First-principles data

Ta2W3Al2 (space group R-3m) was studied in SCAN+rVV10, where its electronic DOS in a window of about ±0.2 eV centered on the Fermi energy equals 0.595 states/eV per atom.
Within SCAN, Ag3In2Sn2 (space group I4mm) (-1% biaxial strain in the (001) plane) is found to have an electronic DOS in a window of about ±0.2 eV centered on the Fermi energy of 0.288 states/eV per atom.
Within DFT-PBEsol, ScCo2 (space group Fd-3m, #227) is found to have an electronic DOS in a window of about ±0.2 eV centered on the Fermi energy of 1.284 states/eV per atom, an electron spin polarization in an energy window around E_F of -26.65 %, a modulus of rigidity (Hill average) of 61.74 GPa, a Young's modulus (Voigt–Reuss–Hill average) of 151.5 GPa, a c11 of 160.4 GPa and a c12 of 58.44 GPa.
Within WC, TiWAs2 (space group Pmc2_1, #26) is found to have an electronic DOS in a window of about ±0.2 eV centered on the Fermi energy of 0.392 states/eV per atom.
TiNbRu2Co2 (space group Imm2, #44) was studied in OFR2, where its electronic DOS in a window of about ±0.2 eV centered on the Fermi energy equals 1.240 states/eV per atom.
ZnMnO2F2 (space group Cmmm, #65) was studied in r²SCAN+rVV10, where its electronic DOS in a window of about ±0.2 eV centered on the Fermi energy equals 0.418 states/eV per atom, its electron spin polarization in an energy window around E_F equals 92.42 % and its highest spin moment of any atom equals 2.884 μ_B.
Within rev-vdW-DF2, ZrPt2SSe5 (space group P3m1, #156) is found to have an electronic DOS in a window of about ±0.2 eV centered on the Fermi energy of 0.157 states/eV per atom.
A15 Ti3Ir (space group Pm-3n) (+2.25% uniaxial strain along [110]) was studied in DFT-r2SCAN (remark: doubtful: the cells may differ in a second way, such as a distortion that only some of them made, so their differences needn't come from the stated change), where its electronic DOS in a window of about ±0.2 eV centered on the Fermi energy equals 1.110 states/eV per atom.
PuIn3 (space group Pm-3m, #221) was studied in r²SCAN+SOC (remark: not the ground state; doubtful), where its electronic DOS in a window of about ±0.2 eV centered on the Fermi energy equals 1.062 states/eV per atom and its highest spin moment of any atom equals 5.010 μ_B.
Within rVV10, 1T-TiTe2 (uniaxial strain ∥ [11-20]: -0.5%) is found to have an electronic DOS in a window of about ±0.2 eV centered on the Fermi energy of 0.519 states/eV per atom, an average electron speed at the Fermi level of 3.775 10⁵ m/s, a strain energy per atom of 0.127 meV atom⁻¹ and a stress along the uniaxial loading direction (positive for tension) of -0.326 GPa.
RhCo (space group R-3m, #166) was studied in DFT-PBEsol, where its electronic DOS in a window of about ±0.2 eV centered on the Fermi energy equals 1.548 states/eV per atom, its average electron speed at the Fermi level equals 3.534 10⁵ m/s, its electron spin polarization in an energy window around E_F equals -15.93 %, its highest spin moment of any atom equals 1.724 μ_B and its total energy with respect to the C2/m structure equals 13.71 meV atom⁻¹.
Within DFT (LDA), MnIrCoAl (space group P4/nmm) (+2.4% uniaxial strain along [001]) is found to have an electronic DOS in a window of about ±0.2 eV centered on the Fermi energy of 0.680 states/eV per atom, an electron spin polarization in an energy window around E_F of 86.32 % and a highest spin moment of any atom of 2.863 μ_B.
Within DFT-r2SCAN, BaZrPd2Sb2 (space group P-3m1, #164) is found to have an electronic DOS in a window of about ±0.2 eV centered on the Fermi energy of 0.447 states/eV per atom.
Zr3ReAl3Si2 (space group P-62m) was studied in rMS-RPBEl, where its electronic DOS in a window of about ±0.2 eV centered on the Fermi energy equals 0.525 states/eV per atom.
Within WC, IrGa (space group Pnma, #62) is found to have an electronic DOS in a window of about ±0.2 eV centered on the Fermi energy of 0.503 states/eV per atom.
Ti5N4 (space group I4/m, #87) was studied in DFT (LDA), where its electronic DOS in a window of about ±0.2 eV centered on the Fermi energy equals 0.551 states/eV per atom.
Within AM05, Sc2W (space group I4/mmm, #139) is found to have an electronic DOS in a window of about ±0.2 eV centered on the Fermi energy of 1.524 states/eV per atom and an average electron speed at the Fermi level of 3.044 10⁵ m/s.
Mn3Fe3Pt2Ni2 (space group P4mm, #99) was studied in TM, where its electronic DOS in a window of about ±0.2 eV centered on the Fermi energy equals 0.644 states/eV per atom, its electron spin polarization in an energy window around E_F equals -4.68 % and its highest spin moment of any atom equals 3.595 μ_B.
Within optB88-vdW, PtCuPTe2 (space group Cmc2_1, #36) is found to have an electronic DOS in a window of about ±0.2 eV centered on the Fermi energy of 0.290 states/eV per atom.
Sc6MnGeN (space group F-43m, #216) was studied in MS-B86bl, where its electronic DOS in a window of about ±0.2 eV centered on the Fermi energy equals 0.834 states/eV per atom, its electron spin polarization in an energy window around E_F equals -65.40 % and its highest spin moment of any atom equals 3.965 μ_B.
Mg3VNi4 (space group R-3m) (on the lattice of Mg3VRh4) was studied in DFT-PBEsol, where its electronic DOS in a window of about ±0.2 eV centered on the Fermi energy equals 0.835 states/eV per atom.
Zr4NbCN4 (space group R3m) was studied in DFT-r2SCAN, where its electronic DOS in a window of about ±0.2 eV centered on the Fermi energy equals 0.316 states/eV per atom.
ordered MgW0.5Mo0.5 (space group P4mm, #99) was studied in SCAN, where its electronic DOS in a window of about ±0.2 eV centered on the Fermi energy equals 0.682 states/eV per atom and its average electron speed at the Fermi level equals 3.667 10⁵ m/s.
Within DFT-HSE06, Ti2MoTe6 (space group C2/m, #12) (remark: doubtful) is found to have an electronic DOS in a window of about ±0.2 eV centered on the Fermi energy of 0.233 states/eV per atom.